Calculated properties

orthorhombic Ba2TeBr2F in Ibam
functional: r2SCAN+rVV10
n(Ba 5p) per atom summed over filled states: 6.0
band center ε_5p − EF of occupied Ba states: -12.82 eV
n(Te 5s) per atom summed over filled states: 1.9
band center ε_5s − EF of occupied Te states: -10.19 eV
n(Te 5p) per atom summed over filled states: 4.7
band center ε_5p − EF of occupied Te states: -1.60 eV

Y6RuTe2 in P-62m
functional: r2SCAN+rVV10
n(Y 4d) per atom summed over filled states: 2.1
band center ε_4d − EF of occupied Y states: -1.71 eV
n(Ru 4d) per atom summed over filled states: 7.5
band center ε_4d − EF of occupied Ru states: -2.14 eV
n(Te 5s) per atom summed over filled states: 1.6
band center ε_5s − EF of occupied Te states: -12.55 eV

orthorhombic Al4Ni2HfY in Amm2
functional: DFT-r2SCAN
n(Y 4d) per atom summed over filled states: 2.3
band center ε_4d − EF of occupied Y states: -2.50 eV
n(Hf 5d) per atom summed over filled states: 3.1
band center ε_5d − EF of occupied Hf states: -2.25 eV
n(Ni 3d) per atom summed over filled states: 8.9
band center ε_3d − EF of occupied Ni states: -2.37 eV

monoclinic Ga3Zr4Y2C3 in C2/c
functional: DFT-r2SCAN
n(C 2p) per atom summed over filled states: 3.3
band center ε_2p − EF of occupied C states: -2.79 eV

triclinic CdAg5Cl12 in P-1
functional: r2SCAN+rVV10
n(Ag 4d) per atom summed over filled states: 9.5
centroid of the occupied Ag 4d PDOS (E_VBM = 0): -3.28 eV
n(Cd 4d) per atom summed over filled states: 10
centroid of the occupied Cd 4d PDOS (E_VBM = 0): -7.31 eV
n(Cl 3p) per atom summed over filled states: 5.5
centroid of the occupied Cl 3p PDOS (E_VBM = 0): -2.47 eV

hexagonal ordered Hf0.5Zr0.5N in P6_3/mmc
functional: DFT-r2SCAN
n(Hf 5d) per atom summed over filled states: 2.2
band center ε_5d − EF of occupied Hf states: -5.28 eV
n(Zr 4d) per atom summed over filled states: 2.6
band center ε_4d − EF of occupied Zr states: -3.52 eV
n(N 2p) per atom summed over filled states: 4.1
band center ε_2p − EF of occupied N states: -5.44 eV

cubic Ga12CoU4 in Im-3m
functional: DFT-r2SCAN
n(U 6d) per atom summed over filled states: 3.1
band center ε_6d − EF of occupied U states: -3.09 eV
n(U 5f) per atom summed over filled states: 2.9
band center ε_5f − EF of occupied U states: -0.82 eV
n(Co 3d) per atom summed over filled states: 8.0
band center ε_3d − EF of occupied Co states: -1.55 eV

tetragonal GaNiV2 in P4/mmm
functional: DFT-r2SCAN
n(Ga 4p) per atom summed over filled states: 2.7
band center ε_4p − EF of occupied Ga states: -3.30 eV

D019 ZrNi3 in P63/mmc
functional: DFT-r2SCAN
n(Zr 4d) per atom summed over filled states: 3.3
band center ε_4d − EF of occupied Zr states: -3.09 eV
n(Ni 3d) per atom summed over filled states: 8.8
band center ε_3d − EF of occupied Ni states: -2.21 eV

hexagonal Cr4GeAsN2 in P-6m2
functional: DFT-r2SCAN
n(As 4s) per atom summed over filled states: 1.6
band center ε_4s − EF of occupied As states: -12.08 eV
n(As 4p) per atom summed over filled states: 3.6
band center ε_4p − EF of occupied As states: -4.10 eV
n(N 2p) per atom summed over filled states: 4.2
band center ε_2p − EF of occupied N states: -5.94 eV

monoclinic AlCsP2SeS6 in C2
functional: r2SCAN+rVV10
n(Cs 5p) per atom summed over filled states: 6.0
centroid of the occupied Cs 5p PDOS (E_VBM = 0): -7.26 eV
n(Al 3p) per atom summed over filled states: 1.7
n(P 3p) per atom summed over filled states: 2.8
n(Se 4p) per atom summed over filled states: 4.3
centroid of the occupied Se 4p PDOS (E_VBM = 0): -2.39 eV

tetragonal InPt6Pd in P4/mmm
functional: DFT-r2SCAN
n(Pd 4d) per atom summed over filled states: 9.3
band center ε_4d − EF of occupied Pd states: -2.70 eV
n(Pt 5d) per atom summed over filled states: 9.0
band center ε_5d − EF of occupied Pt states: -3.24 eV
n(In 5s) per atom summed over filled states: 1.1
band center ε_5s − EF of occupied In states: -7.20 eV

Hf3Pt4Zn2 in C2/m
functional: DFT-r2SCAN
n(Hf 5d) per atom summed over filled states: 3.0
band center ε_5d − EF of occupied Hf states: -3.28 eV
n(Pt 5d) per atom summed over filled states: 9.0
band center ε_5d − EF of occupied Pt states: -4.00 eV
n(Zn 3d) per atom summed over filled states: 10
band center ε_3d − EF of occupied Zn states: -7.61 eV

tetragonal Zn4BaGe3 in P4/mmm
functional: DFT-r2SCAN
n(Ge 4p) per atom summed over filled states: 3.9
band center ε_4p − EF of occupied Ge states: -3.01 eV

orthorhombic NiZr in Pmma
functional: DFT-r2SCAN
n(Zr 4d) per atom summed over filled states: 3.2
band center ε_4d − EF of occupied Zr states: -2.30 eV
n(Ni 3d) per atom summed over filled states: 8.8
band center ε_3d − EF of occupied Ni states: -2.23 eV

tetragonal Zn2PdRh in P4/mmm
functional: DFT-r2SCAN
n(Rh 4d) per atom summed over filled states: 8.8
band center ε_4d − EF of occupied Rh states: -2.01 eV
n(Pd 4d) per atom summed over filled states: 9.6
band center ε_4d − EF of occupied Pd states: -3.04 eV
n(Zn 3d) per atom summed over filled states: 10
band center ε_3d − EF of occupied Zn states: -7.01 eV

monoclinic TaRbOBr4 in C2
functional: r2SCAN+rVV10
n(Rb 4p) per atom summed over filled states: 6.0
centroid of the occupied Rb 4p PDOS (E_VBM = 0): -9.17 eV
n(Ta 5d) per atom summed over filled states: 2.7
centroid of the occupied Ta 5d PDOS (E_VBM = 0): -3.04 eV
n(O 2p) per atom summed over filled states: 4.8
centroid of the occupied O 2p PDOS (E_VBM = 0): -3.09 eV

tetragonal In5ZnLa in P4/mmm
functional: DFT-r2SCAN
n(In 5s) per atom summed over filled states: 1.2
band center ε_5s − EF of occupied In states: -5.31 eV
n(In 5p) per atom summed over filled states: 1.9
band center ε_5p − EF of occupied In states: -3.04 eV

tetragonal CeCs2S2Br2 in I4/mmm
functional: r2SCAN+rVV10
n(Cs 5p) per atom summed over filled states: 6.0
centroid of the occupied Cs 5p PDOS (E_VBM = 0): -7.80 eV
n(Ce 5d) per atom summed over filled states: 2.2
n(Ce 4f) per atom summed over filled states: 1.0
centroid of the occupied Ce 4f PDOS (E_VBM = 0): -1.36 eV
n(S 3p) per atom summed over filled states: 4.6

tetragonal InCu5Ge in P4/mmm
functional: DFT-r2SCAN
n(Cu 3d) per atom summed over filled states: 9.7
band center ε_3d − EF of occupied Cu states: -3.28 eV
n(In 5s) per atom summed over filled states: 1.3
band center ε_5s − EF of occupied In states: -6.49 eV
n(In 5p) per atom summed over filled states: 2.9
band center ε_5p − EF of occupied In states: -3.49 eV

hexagonal La4N2BrCl in P-6m2
functional: DFT-r2SCAN
n(La 5d) per atom summed over filled states: 1.8
band center ε_5d − EF of occupied La states: -2.49 eV
n(La 4f) per atom summed over filled states: 0.2
band center ε_4f − EF of occupied La states: -2.50 eV
n(N 2p) per atom summed over filled states: 3.9
band center ε_2p − EF of occupied N states: -3.46 eV

Mn5Fe4O12 in P-1
functional: r2SCAN+U
n(Mn 3d) per atom summed over filled states: 5.1
centroid of the occupied Mn 3d PDOS (E_VBM = 0): -3.36 eV
n(Fe 3d) per atom summed over filled states: 5.7
centroid of the occupied Fe 3d PDOS (E_VBM = 0): -6.57 eV
n(O 2p) per atom summed over filled states: 5.2
centroid of the occupied O 2p PDOS (E_VBM = 0): -4.12 eV

tetragonal Ga2Ir3Nb in P4/mmm
functional: DFT-r2SCAN
n(Nb 4d) per atom summed over filled states: 4.1
band center ε_4d − EF of occupied Nb states: -2.76 eV
n(Ir 5d) per atom summed over filled states: 8.0
band center ε_5d − EF of occupied Ir states: -3.26 eV
n(Ga 4s) per atom summed over filled states: 1.0
band center ε_4s − EF of occupied Ga states: -8.42 eV

tetragonal AgPd2La2 in P4/mbm
functional: DFT-r2SCAN
n(La 5d) per atom summed over filled states: 2.1
band center ε_5d − EF of occupied La states: -2.27 eV
n(La 4f) per atom summed over filled states: 0.2
band center ε_4f − EF of occupied La states: -2.38 eV
n(Pd 4d) per atom summed over filled states: 9.2
band center ε_4d − EF of occupied Pd states: -3.33 eV

orthorhombic Hf4CN in Imma
functional: DFT-r2SCAN
n(Hf 5d) per atom summed over filled states: 2.8
band center ε_5d − EF of occupied Hf states: -2.64 eV
n(C 2p) per atom summed over filled states: 3.3
band center ε_2p − EF of occupied C states: -4.02 eV
n(N 2p) per atom summed over filled states: 4.0
band center ε_2p − EF of occupied N states: -5.67 eV

Ba4Zr3TiO12 in P4/mmm
functional: DFT-r2SCAN
n(O 2p) per atom summed over filled states: 5.1
centroid of the occupied O 2p PDOS (E_VBM = 0): -1.77 eV

monoclinic PdCs2H4F10 in P2_1/c
functional: DFT-r2SCAN
n(F 2p) per atom summed over filled states: 5.6
centroid of the occupied F 2p PDOS (E_VBM = 0): -2.50 eV

RbSrBO3 in P63/mmc
functional: DFT-r2SCAN
n(Rb 4p) per atom summed over filled states: 5.9
centroid of the occupied Rb 4p PDOS (E_VBM = 0): -9.67 eV
n(B 2p) per atom summed over filled states: 1.1
centroid of the occupied B 2p PDOS (E_VBM = 0): -3.99 eV
n(O 2p) per atom summed over filled states: 5.2
centroid of the occupied O 2p PDOS (E_VBM = 0): -2.39 eV

rhombohedral SrAl3B4O12 in R32
functional: DFT-r2SCAN
n(Al 3p) per atom summed over filled states: 0.7
centroid of the occupied Al 3p PDOS (E_VBM = 0): -4.62 eV
n(B 2p) per atom summed over filled states: 1.0
centroid of the occupied B 2p PDOS (E_VBM = 0): -4.61 eV
n(O 2p) per atom summed over filled states: 5.0
centroid of the occupied O 2p PDOS (E_VBM = 0): -2.94 eV

monoclinic Sn6Au3Co in P2_1/c
functional: DFT-r2SCAN
n(Co 3d) per atom summed over filled states: 8.0
band center ε_3d − EF of occupied Co states: -1.83 eV
n(Au 5d) per atom summed over filled states: 9.6
band center ε_5d − EF of occupied Au states: -5.18 eV
n(Sn 5s) per atom summed over filled states: 1.6
band center ε_5s − EF of occupied Sn states: -7.15 eV

orthorhombic InAg3Zr in Cmcm
functional: DFT-r2SCAN
n(Zr 4d) per atom summed over filled states: 3.2
band center ε_4d − EF of occupied Zr states: -2.08 eV
n(Ag 4d) per atom summed over filled states: 9.8
band center ε_4d − EF of occupied Ag states: -5.24 eV
n(In 5s) per atom summed over filled states: 1.3
band center ε_5s − EF of occupied In states: -6.30 eV

triclinic C15H13MnNO5 in P-1
functional: r2SCAN+rVV10
n(C 2p) per atom summed over filled states: 2.5
centroid of the occupied C 2p PDOS (E_VBM = 0): -6.31 eV
n(O 2p) per atom summed over filled states: 4.7
centroid of the occupied O 2p PDOS (E_VBM = 0): -4.83 eV